Computed values

BrCl2InMn (P21/m, monoclinic) / r2SCAN+U+rVV10 / effective mass of electrons: 0.61 m₀
LiSr3RuO6 (lithium strontium ruthenium oxide) (R-3c, rhombohedral) / DFT (r2SCAN) / effective mass of electrons: 6.30 m₀
LaAgZnF6 (lanthanum silver zinc fluoride) (P42nm, tetragonal) / DFT (r2SCAN) / effective mass of electrons: 0.58 m₀
GeRbS4Sm (P21/m, monoclinic) / r2SCAN+rVV10 / effective mass of electrons: 0.86 m₀
cerium scandate (Pnma, orthorhombic) / r2SCAN+U / effective mass of electrons: 28.00 m₀
LiPdF3 (lithium palladium fluoride) (Immm, orthorhombic) / DFT (r2SCAN) / effective mass of electrons: 1.90 m₀
Ba2SI2 (R-3m) / r2SCAN+rVV10 / effective mass of electrons: 0.88 m₀
CrTiV2O6 (R3) / r2SCAN+U / effective mass of electrons: 21.00 m₀
KLa5S8 (potassium lanthanum sulfide) (I-4, tetragonal) / DFT (r2SCAN) / effective mass of electrons: 0.92 m₀
Sr2AlTiS5 (strontium aluminum titanium sulfide) (Cmc21, orthorhombic) / DFT (r2SCAN) / effective mass of electrons: 21.00 m₀
MoS4Se4W3 (P-6m2, hexagonal) / r2SCAN+rVV10 / effective mass of electrons: 0.64 m₀
C3H5ClCu2N4S (C2/c, monoclinic) / r2SCAN+rVV10 / effective mass of electrons: 20.00 m₀